{"compound": "alpha-Al2O3", "space_group": "R-3c, rhombohedral", "system": "nearest-neighbor Cu_i–N_O pair, charge +1, spin 1/2, about C1 symmetry, nucleus: Al with 5 O at 1.83 to 2.12 Å and 1 N at 1.88 Å, 2.8 Å from the atom with the most spin", "method": "PBEsol on HSE06 geometries", "quadrupole coupling constant C_Q(²⁷Al) [MHz]": -8.03, "net unpaired spin inside the atomic Voronoi polyhedron [electrons]": 0.001}
{"compound": "AlN", "system": "nearest-neighbor Va_N–Zr_Al pair, charge 0, spin 1, about Cs symmetry, nucleus: Al with 4 N at 1.87 to 1.90 Å, 5.31 Å from the atom with the most spin, mean of 2 alike", "method": "DD-PBE0 on HSE06 geometries", "quadrupole coupling constant C_Q(²⁷Al) [MHz]": 1.88, "net unpaired spin inside the atomic Voronoi polyhedron [electrons]": 0.007}
{"compound": "cubic diamond (C)", "system": "nearest-neighbor N_C–Al_C pair, charge +1, spin 1/2, about Cs symmetry, nucleus: Al with 1 N at 1.76 Å and 3 C at 1.76 to 1.80 Å, part of the defect, 1.79 Å from the atom with the most spin", "method": "DFT-HSE06", "remark": "probably depends on the cell's size", "quadrupole coupling constant C_Q(²⁷Al) [MHz]": -17.2, "η_Q": 0.18, "net unpaired spin inside the atomic Voronoi polyhedron [electrons]": 0.051, "atomic s spin population ρ_s (PAW sphere) [electrons]": -0.004, "p contribution to the site's PAW-sphere spin magnetisation [electrons]": 0.051, "d-projected spin magnetization within the atom's PAW sphere [electrons]": 0.022}
{"compound": "MgO", "system": "nearest-neighbor N_O–Al_Mg pair, charge +1, spin 1/2, about C2v symmetry, nucleus: Al with 5 O at 1.95 to 1.99 Å and 1 N at 1.98 Å, part of the defect, 1.98 Å from the atom with the most spin", "method": "PBEsol on HSE06 geometries", "quadrupole coupling constant C_Q(²⁷Al) [MHz]": -5.83, "net unpaired spin inside the atomic Voronoi polyhedron [electrons]": -0.004}
{"compound": "argutite (GeO2)", "system": "nearest-neighbor Al_Ge–Al_Ge pair, charge 0, spin 1, about Cs symmetry, nucleus: Al with 6 O at 1.85 to 2.02 Å, part of the defect, 2.02 Å from the atom with the most spin", "method": "DFT-HSE06", "quadrupole coupling constant C_Q(²⁷Al) [MHz]": -5.06, "η_Q": 0.86, "net unpaired spin inside the atomic Voronoi polyhedron [electrons]": -0.007, "atomic s spin population ρ_s (PAW sphere) [electrons]": -0.002, "p contribution to the site's PAW-sphere spin magnetisation [electrons]": -0.003, "d-projected spin magnetization within the atom's PAW sphere [electrons]": -0.002}